Calculated properties

hydroxylated α-Al2O3(0001) (15.3 bridging OH/nm²), band of the antisymmetric deformation of CH3 bonded to O (mixed with the umbrella of CH3 bonded to O; 4 modes per cell) at the reacting site after the step O-H* + SiPh(OMe)3 → O-SiPh(OMe)2* + MeOH, computational cell 1.4 nm² in area
functional: r²SCAN+rVV10
remark: the product may have lower forms
share of the named motion in the band: 75 %

wurtzite gallium(III) nitride, Ga-site Sr (Sr_Ga), charge 0, spin 1/2, about Cs symmetry, nucleus: Ga with 4 N at 1.92 to 1.96 Å, 1.96 Å from the atom with the most spin, mean of 2 alike
functional: DD-PBE0 on HSE06 geometries
remark: the isotropic part lacks core polarization
isotropic ⁶⁹Ga hyperfine coupling a: -80.1 MHz
axial ⁶⁹Ga hyperfine coupling b (A∥ = a + 2b): -1.22 MHz